Computed values

Compound & Space group & Method & Remark & Result & experiment \\
\hline
MgAlGaGeN4 & Ima2 & LC-ωPBE & - & onset energy of strong light absorption (abs. coeff. 10/μm) 9.279 eV; reflectance at 589 nm 8.275 %; n at 589 nm 1.808; absorption index k at 589 nm 0.000; n at 193 nm 1.949; absorption index k at 193 nm 0.000 & - \\
InCrBF$_6$ & No. 1 & DFT (r2SCAN) & - & onset energy of strong light absorption (abs. coeff. 10/μm) 3.457 eV; reflectance at 589 nm 8.466 %; n at 589 nm 1.808; absorption index k at 589 nm 0.127; n at 193 nm 1.427; absorption index k at 193 nm 0.559 & - \\
LaYLu2O6 & Pmn21 & HSEsol & - & onset energy of strong light absorption (abs. coeff. 10/μm) 6.462 eV; reflectance at 589 nm 12.13 %; n at 589 nm 2.069; absorption index k at 589 nm 0.000; n at 193 nm 2.901; absorption index k at 193 nm 0.094 & - \\
ordered MgTe$_{0.5}$Se$_{0.5}$ & No. 123 & DFT (r2SCAN) & - & onset energy of strong light absorption (abs. coeff. 10/μm) 3.469 eV; reflectance at 589 nm 22.73 %; n at 589 nm 2.822; absorption index k at 589 nm 0.012; n at 193 nm 2.355; absorption index k at 193 nm 2.379 & - \\
Cs$_3$TlK$_4$S$_4$ & No. 6 & TASK & - & onset energy of strong light absorption (abs. coeff. 10/μm) 3.704 eV; reflectance at 589 nm 9.471 %; n at 589 nm 1.889; absorption index k at 589 nm 0.000; n at 193 nm 1.857; absorption index k at 193 nm 0.619 & - \\
Ba$_3$PdO$_4$ & No. 139 & mBJ & - & onset energy of strong light absorption (abs. coeff. 10/μm) 3.853 eV; reflectance at 589 nm 15.03 %; n at 589 nm 2.266; absorption index k at 589 nm 0.000; n at 193 nm 1.865; absorption index k at 193 nm 0.729 & - \\
BaMoO4 & C2/c & DFT (r2SCAN) & - & onset energy of strong light absorption (abs. coeff. 10/μm) 4.665 eV; reflectance at 589 nm 12.41 %; n at 589 nm 2.088; absorption index k at 589 nm 0.000; n at 193 nm 2.109; absorption index k at 193 nm 0.366 & - \\
LiNbO3-type MgTiO$_3$ & No. 161 & TPSS & - & onset energy of strong light absorption (abs. coeff. 10/μm) 3.699 eV; reflectance at 589 nm 17.57 %; n at 589 nm 2.443; absorption index k at 589 nm 0.000; n at 193 nm 2.266; absorption index k at 193 nm 1.005 & MgTiO3 (geikielite (hexagonal), R-3): refractive index = 2.19 (mean index) \\
La2OSe2 & Cmcm & DFT-PBEsol & - & onset energy of strong light absorption (abs. coeff. 10/μm) 2.464 eV; reflectance at 589 nm 30.11 %; n at 589 nm 3.414; absorption index k at 589 nm 0.237; n at 193 nm 1.943; absorption index k at 193 nm 1.998 & - \\
ordered Al$_{0.5}$In$_{0.5}$B$_4$P$_3$Sb$_2$ & No. 6 & rev-vdW-DF2 & - & onset energy of strong light absorption (abs. coeff. 10/μm) 2.475 eV; reflectance at 589 nm 35.19 %; n at 589 nm 3.905; absorption index k at 589 nm 0.201; n at 193 nm 1.678; absorption index k at 193 nm 2.953 & - \\
β-ZrMo$_2$O$_8$ & - & DFT-PBEsol & - & onset energy of strong light absorption (abs. coeff. 10/μm) 3.339 eV; reflectance at 589 nm 19.84 %; n at 589 nm 2.607; absorption index k at 589 nm 0.000; n at 193 nm 2.076 & - \\
Mg3SnSSe3 & Cm & DFT-PBEsol & - & onset energy of strong light absorption (abs. coeff. 10/μm) 2.042 eV; reflectance at 589 nm 40.66 %; n at 589 nm 4.410; absorption index k at 589 nm 0.677; n at 193 nm 1.988; absorption index k at 193 nm 2.143 & - \\
Li$_2$AgVS$_3$Se & No. 8 & HSEsol & - & onset energy of strong light absorption (abs. coeff. 10/μm) 2.747 eV; reflectance at 589 nm 16.49 %; n at 589 nm 2.368; absorption index k at 589 nm 0.000; n at 193 nm 1.431; absorption index k at 193 nm 1.121 & - \\
LaTaN$_2$O & No. 69 & hybrid DFT (HSE06) & doubtful: the k-mesh, or the interpolation on it, may be too coarse & onset energy of strong light absorption (abs. coeff. 10/μm) 2.413 eV & - \\
CuNCO & P21/m & rev-vdW-DF2 & - & onset energy of strong light absorption (abs. coeff. 10/μm) 2.567 eV; reflectance at 589 nm 23.27 %; n at 589 nm 2.858; absorption index k at 589 nm 0.126; n at 193 nm 0.918; absorption index k at 193 nm 1.057 & - \\
PdSiS$_3$ & No. 12 & TASK & - & onset energy of strong light absorption (abs. coeff. 10/μm) 2.291 eV; reflectance at 589 nm 26.92 %; n at 589 nm 3.147; absorption index k at 589 nm 0.172; n at 193 nm 2.221; absorption index k at 193 nm 0.901 & - \\